First-principles data

## diamond cubic Si (space group Fd-3m), Ga on Si's site next to interstitial C, charge -1, Cs symmetry, local vibrational mode: the 2nd highest of 3
DFT (r2SCAN) results
mode kinetic energy fraction on the defect C: 0.71
fraction of the mode's kinetic energy on a Si atom 1.75 Å from the defect's C atom: 0.20
fraction of the mode's kinetic energy on a Si atom 1.81 Å from the defect's C atom: 0.06
fraction of the mode's kinetic energy on a Si atom 1.78 Å from the defect's C atom: 0.02
tilt of the defect C atom's oscillation direction away from ⟨111⟩: 24 deg

## tetragonal HfAl3 (space group I4/mmm, No. 139), aluminum self-interstitial (Al_i), D0_22 structure
DFT-PBEsol results
remark: not checked against measurements
effective defect formation energy in the stoichiometric compound at 300 °C: 1.07 eV

## initially bare Al(110), after adsorbing 13.3 Br per nm², 0.90 nm² cell
r²SCAN+rVV10 results
remark: a rebuilt layer, which a real surface needn't reach
average Bader charge on added Br atoms coordinated to 1 Al: -0.77 e
⟨d(Br–Al)⟩ for added Br bonded to 1 Al: 2.253 angstrom

## Si36N22C28H54 model of a-SiCN:H at 39 at% H, reaction Si-C + H2S → Si-SH + H-C of one molecule with one Si-C bond, attack on one representative Si center with 1 H, 1 N and 2 C neighbors, breaking its 1.85 Å bond to C with 1 H and 3 Si neighbors at 106°, 110° and 116° to that bond
transition-state theory on r²SCAN+rVV10 results
remark: not checked against measurements; the glass is a bond-switching model; rough, as the saddle's unstable mode wasn't resolved; no tunnelling or back reaction
pre-exponential factor including the ZPE term at 900 °C (log10 of the value in s⁻¹): 12.5

## a-InGaZnO (In:Ga:Zn = 2:1:1), In atom (bonded to 6 O; 3.75 Å from the defect) at an O vacancy (charge 0; the missing O was bonded to 2 In and 2 Zn; nearest metals In at 1.3 Å, In at 1.8 Å, Zn at 2.3 Å, Zn at 2.7 Å and Ga at 3.5 Å)
HSE06 on r²SCAN geometries results
remark: such values missed their lab check, which had only other elements; a learned potential made the glass; includes a lasting rearrangement of the glass
C_Q(¹¹⁵In): -323 MHz

## perovskite-phase SrTiO3 with Mg occupying 1 of the Sr sites in 4 formula units, stress-free, space group Pm, pseudocubic axes a ≤ b ≤ c
DFT-PBEsol results
remark: the same calculation in r2SCAN+rVV10 missed its lab check; the cell is polar, so this may be a frozen ferroelectric's response; omits the quantum motion that keeps real SrTiO3 non-polar
frequency of the soft mode polarized along a: 97 1/cm
soft-mode frequency along the b axis: 95 1/cm
soft phonon frequency for polarization along c: 158 1/cm
relative contribution of the soft mode to the lattice dielectric constant along a: 0.17
Δε_soft/ε_ion along b: 0.42
fraction of the c-axis ionic permittivity due to the soft mode: 0.13

## otherwise H-covered diamond(111), reaction CH3* → CH2* + H* (decomposition of an adsorbed fragment; the group's H moves to a surface C atom that is two bonds from its site) at two neighbouring top atoms (C-CH3 and bare C), periodic cell with a 0.88 nm² cross section
transition-state theory on HSE06-D3(BJ)//r²SCAN+rVV10 results
remark: r2SCAN+rVV10 missed its lab check on barriers
log₁₀ k at 700 °C (barrier crossing, k in s⁻¹): 7.0
log₁₀ k at 900 °C (barrier crossing, k in s⁻¹): 8.0
log₁₀ k at 1100 °C (barrier crossing, k in s⁻¹): 8.8

## bare Rh(111), intact adsorbed benzotriazole, coverage 1.01 per nm²
r²SCAN on r²SCAN+rVV10 geometries results
surface work function in the presence of the adsorbate: 3.99 eV

## wurtzite AlN (space group P63mc), Ge on N's site, charge 0, spin 1/2, about C1 symmetry, nucleus: Al with 4 N at 1.87 to 1.90 Å, 4.83 Å from the atom with the most spin
hybrid DFT (HSE06) results
atomic spin population (Voronoi partitioning): 0.006 electrons
s-orbital spin population in the atom's PAW sphere: 0.001 electrons
atomic p spin population ρp (PAW sphere): 0.003 electrons
d-orbital spin population in the atom's PAW sphere: 0.002 electrons

## tetragonal P42/nmc HfO2 with Ce substituting 12.5% of the cations, coherent with the (001) plane of the polar phase at 0% biaxial strain, in its own most stable orientation, one SQS supercell (Hf28Ce4O64)
DFT (r2SCAN) results
remark: the same calculation in r2SCAN+rVV10 missed its lab check; the tetragonal cell is distorted, and is tetragonal only on average
mean static k value at fixed strain: 37.6
static permittivity normal to the film at fixed strain, with its fourfold axis in the film's plane: 42.0
smallest eigenvalue of the static εr tensor at zero strain change: 21.8
intermediate principal component of the static permittivity tensor (clamped): 36.2
highest principal static relative permittivity at constant strain: 54.6

## clean Co(0001) surface, MoCl5 adsorbed on a full inhibitor layer of bis(dimethylamino)dimethylsilane (bound by SiMe2(NMe2)2 → SiC6H17N2* + ½ H2; 0.7 per nm²), lateral cell area: 1.47 nm²
transition-state theory on optB88-vdW//r²SCAN+rVV10 results
remark: not checked against measurements; its electronic state is in doubt; the inhibitors move aside, over an unknown barrier; with estimated vibrations
activation energy of non-dissociative desorption at 400 °C (Arrhenius): 3.99 eV
log10[k_des,mol (s⁻¹)] at 250 °C: -20.5
log10[k_des,mol (s⁻¹)] at 400 °C: -11.9
log10[k_des,mol (s⁻¹)] at 550 °C: -6.5

## Si0.5Ge0.5(100)-(2×1), with one H on each dimer atom, after replacing 3.3 H per nm² by I, 1.23 nm² cell
RPBE//r²SCAN+rVV10 results
remark: one random arrangement of the alloy; r2SCAN+rVV10 missed its lab check on level shifts
E_vac(modified) − E_vac(unmodified), each relative to the potential deep in the slab: 0.75 eV